Li2UTi2Se6 (C2/m) / r²SCAN / occupied Se 4p band center relative to the Fermi level: -3.33 eV
tetragonal nickel tin silicide Ni5SnSi (P4/mmm, No. 123) / r²SCAN / ΔHf: -0.27 eV atom⁻¹